DFT results

Experiment gives Sb (R-3m) a shear modulus of 20 GPa (trigonal), a Young's modulus of 77.9 GPa (298 K), a C11 of 101 GPa (α-As type), a C12 of 34.5 GPa (single crystal, 295 K), a C13 of 27 GPa (trigonal, single crystal, 298 K) and a C33 of 45 GPa (single crystal, 295 K). Calculations on rhombohedral Sb [R-3m] with PBE yield a Hill-averaged shear modulus GH of 23.62 GPa, a modulus of elasticity (Hill average) of 57.70 GPa, an elastic constant C11 of 88.81 GPa, an elastic constant C12 of 23.81 GPa, an elastic constant C13 of 19.99 GPa and an elastic constant C33 of 36.10 GPa.
With PBEsol, we obtain for an isolated sheet of InGaSSe a computed direct gap Eg,dir of 1.310 eV.
Calculations on CdZnSeTe [No. 25] (-2.4% equibiaxial strain in (100), other strain components zero) with Stillinger-Weber (force field) (remark: without LO-TO splitting) yield a highest-frequency Γ mode without LO–TO splitting of 312 cm^-1.
Calculations on CuAl3 [P4/mmm] with r2SCAN yield a lowest zone-centre optic mode frequency (negative when imaginary) of 113.3 cm^-1.
With PET-OMAD-S (machine-learned potential), we obtain for Ru5CuAl6 [No. 65] (remark: without LO-TO splitting) a highest-frequency Γ mode without LO–TO splitting of 388 cm^-1.
With r2SCAN, we obtain for LiPdGa2 [No. 221] a density of electronic states g(E) within roughly 0.4 eV on either side of the Fermi level of 0.289 states/eV per atom and a ΔE vs. Fm-3m order of 73.22 meV atom⁻¹.
With PBE, we obtain for Li2PbMgP2O8 [No. 147] (under uniaxial strain of +1.6% in the [11-20] direction) (remark: doubtful) an effective mass of electrons of 0.72 m_e.
Calculations on a sheet of CdMnCl4 (+2.4% biaxial strain in its plane) with HSE06 yield a max. atomic spin moment ms of 4.566 μB.